tungsten mononitride (WN) (Pm-3m, #221), Fe impurity, Δμ_i ≤ 0 and vacancy E_f ≥ 0 as the only bounds on the rich limits, no limits from other compounds | optB86b-vdW on r2SCAN geometries (remark: not checked against measurements; this route is in doubt) | W-rich equilibrium activation enthalpy of interstitial diffusion, with its most stable site as the zero of energy 6.61 eV | N-rich equilibrium activation enthalpy of interstitial diffusion, with its most stable site as the zero of energy 6.61 eV
bixbyite indium oxide, tungsten–oxygen defect pair (W_{In}–O_{i}), most favourable atomic arrangement for each defect charge | HSE (remark: not checked against measurements) | V_rel (q = +1, E_F = VBM) 1.5 Å3 | ΔV_rel (q = +1, E_F = E_C) 7.5 Å3 | lowest (most negative or least positive) strain derivative of the formation energy among defect orientations, (001) biaxial tension, charge state +1, Fermi level at the valence band maximum -41 meV/% | biaxial strain coefficient of the defect formation energy ((001) plane, tensile positive), highest value over all orientations, charge state +1, Fermi energy at the valence-band edge -2 meV/% | dE_f/dε for uniaxial stress ∥ [110] (ε > 0 in tension, q = +1, E_F = E_VBM, min. over orientations) -42 meV/% | maximum strain derivative of the defect formation energy over orientations, uniaxial tension along [110], charge state +1, Fermi level at the VBM 41 meV/%